{"compound": "D024 TiPd3", "space_group": "P63/mmc", "method": "r²SCAN, from the Fermi surface", "average plasma frequency ωp [eV]": 2.39}